{"compound": "rhombohedral As2S9", "space_group": "R-3c, #167", "method": "r²SCAN+rVV10", "ΔHf [eV per atom]": -0.01}
{"compound": "monoclinic HfPb3O8", "space_group": "C2/c, #15", "method": "DFT-HSE06", "ΔHf [eV per atom]": -1.45}